At the r2SCAN+rVV10 level, Mg/Ta co-substituted AlN in the layered hexagonal phase, kept flat, with cation-site fractions of 16.7% and 8.33%, respectively (zero pressure, one Al₃₆Mg₈Ta₄N₄₈ SQS) shows an effective coordination number of Al of 4.6, a mean bond length of Al of 1.957 Å, an effective coordination number of Mg of 4.8, a mean bond length of Mg of 2.075 Å, an effective coordination number of Ta of 4.8 and a mean bond length of Ta of 2.002 Å.

At the r2SCAN+rVV10 level, w-AlN:Y with Y at 8.33% of cation sites ((0001) thin film under +2% biaxial strain, one quasirandom Al₄₄Y₄N₄₈ supercell) shows an effective coordination number of Al of 4.0, a mean bond length of Al of 1.917 Å, an effective coordination number of Y of 4.2, a mean bond length of Y of 2.219 Å, an effective coordination number of N of 3.8 and a mean bond length of N of 1.925 Å.